{"formula": "gaseous GeCl4(NH3)⁺", "case": "doublet, in loosely held pieces, cation of: amminetetrachlorogermanium", "xc": "ωB97X-D3(BJ)", "remark": "DFT may falsely share the charge between the ion's pieces", "shortest Ge-Cl distance [Å]": 2.075, "Ge-N distance [Å]": 3.680}
{"formula": "BHN(CH3)2(ads) → N(CH3)2(ads) + BH(ads) on Mo(110)", "xc": "r²SCAN+rVV10//rev-vdW-DF2", "remark": "not checked against measurements", "reaction energy (each species adsorbed separately) [eV]": 0.37}
{"formula": "dissociative electron attachment to gas-phase CH2SH yielding HSCH⁻ + H", "case": "parent molecule: sulfanylmethyl radical", "xc": "B2GP-PLYP-D3(BJ)//ωB97X-D3(BJ)", "remark": "not checked against measurements", "thermochemical threshold energy at 0 K [eV]": 3.34}
{"formula": "Pt in place of one Cu atom 5.4 Å below the Cu(100) surface", "xc": "BEEF-vdW on rescaled rev-vdW-DF2 geometries", "remark": "the same calculation in rev-vdW-DF2 missed its lab check on pure metals", "substitution energy (Pt taken from solid Pt, Cu returned to solid Cu) [eV]": -0.59}
{"formula": "bare Ru(0001)", "case": "reaction Ru(dmbd)(CO)3 → Ru(dmbd)(CO)2* + CO* (Ru(dmbd)(CO)3 = tricarbonyl(2,3-dimethylbutadiene)ruthenium) at a full inhibitor layer of bis(dimethylamino)dimethylsilane (bound by SiMe2(NMe2)2 → SiC6H17N2* + ½ H2; 1.9 per nm²), less one molecule per cell,, 1.57 nm² cell", "xc": "rev-vdW-DF2//r²SCAN+rVV10", "remark": "not checked against measurements", "transition-state energy (relative to the separated reactants) [eV]": -2.95, "activation barrier (from the adsorbed state) [eV]": 0.20, "reaction energy (from the separated reactants to the adsorbed products) [eV]": -3.20}
{"formula": "substrate-free HfO2 film with a thickness of 8 cation layers, cut parallel to the (011) plane of the polar Pca21 crystal", "case": "polar axis along c, 2 H2O adsorbed on each surface and 1 H⁺ transferred from the positive to the negative surface per 37 Å² cell", "xc": "r²SCAN+rVV10", "remark": "not checked against measurements", "mean cation Bader charge in cation layer 1 (counted from the polarization's positive face) [e]": 2.63, "mean cation Bader charge in cation layer 2 (counted from the polarization's positive face) [e]": 2.66, "mean cation Bader charge in cation layer 3 (counted from the polarization's positive face) [e]": 2.66, "mean cation Bader charge in cation layer 4 (counted from the polarization's positive face) [e]": 2.66, "mean cation Bader charge in cation layer 5 (counted from the polarization's positive face) [e]": 2.66, "mean cation Bader charge in cation layer 6 (counted from the polarization's positive face) [e]": 2.66}
{"formula": "α-Al2O3(0001) (initially bare) at a coverage of 0.7 HF/nm²", "case": "reaction HF(g) → HF(surface, split or whole), cell area 1.37 nm²", "xc": "r²SCAN+rVV10", "remark": "not checked against measurements", "mean reaction energy (from zero up to this coverage) [eV]": -2.45}
{"formula": "RhO(acac) adsorbed on Rh(211)", "case": "acac: acetylacetonate", "xc": "r²SCAN+rVV10//rev-vdW-DF2", "remark": "the same calculation in rev-vdW-DF2 missed its lab check; the slab's lower magnetic state isn't used", "formation energy (against Rh(s), CH4(g), H2O(g) and H2(g)) [eV]": 4.39}
{"formula": "OH-terminated amorphous SiO2 (4.1 OH nm⁻²)", "case": "etch step (*O)3SiF + ClF3(g) → (*O)2SiF2 + *OClF2 (ClF3 breaking the Si-O back bond), Si site, starting coordination 1 F (1.59 Å) + 3 O (1.60, 1.61, 1.63 Å), rupture of the 1.63 Å bond, lateral cell area 1.45 nm²", "xc": "rev-vdW-DF2//r²SCAN+rVV10", "remark": "r2SCAN+rVV10 missed its lab check on barriers; a lower path may exist; one patch of a glass that a learned potential made; one site of one small amorphous model; the reference surface relaxed to a lower form; the surface is metastable, as it has a lower form", "activation barrier (from the adsorbed state) [eV]": 0.77, "transition-state energy (relative to the separated reactants) [eV]": 0.11, "reverse barrier [eV]": 1.35, "overall barrier (largest rise from any state to a later one) [eV]": 0.77}
{"formula": "bare cubic TaN(100), distorted", "case": "surface Ta atom (bonded to 5 N, and to Cl of the adsorbate; 0.5 Å below the adsorbate-free surface's top heavy atom) beside reacted HCl (split into Cl (on Ta) and H (on Ta)), coverage 0.65 per nm²", "xc": "RPBE ΔSCF on r²SCAN+rVV10 geometries", "remark": "its lab check passed, but had no case like this; the thin slab distorts; the surface is metastable, as it has a lower form; the slab is probably too thin, so it may be 0.4 eV off; its calibration, in a metal, may not carry over; other products may be lower", "core-level Ta 4f7/2 binding energy (from the Fermi level, calibrated to one measured line) [eV]": 23.96}
{"formula": "InGaZnO4 (amorphous, low density, 4.75 g/cm³)", "case": "O atom (bonded to 3 In at 2.08 to 2.17 Å), pristine, quenched model 5", "xc": "HSE06 on r²SCAN geometries", "remark": "such values missed their lab check; a learned potential made the glass", "quadrupole coupling C_Q of ¹⁷O [MHz]": 3.58}
{"formula": "In-Ga-Zn oxide (amorphous, 2:1:2 metal atomic ratio)", "case": "Zn atom (bonded to 3 O and 1 H; to 4 O without the defect; 1.71 Å from the defect) at an O vacancy holding one H (charge +1; as H on metal; the missing O was bonded to 1 In, 1 Ga and 2 Zn; nearest metals Zn at 2.0 Å, Zn at 2.0 Å, Ga at 2.2 Å, In at 2.9 Å and Zn at 3.1 Å)", "xc": "r²SCAN", "remark": "such values missed their lab check; a learned potential made the glass; includes a lasting rearrangement of the glass", "quadrupole coupling C_Q of ⁶⁷Zn [MHz]": -10.5, "field-gradient asymmetry η": 0.48}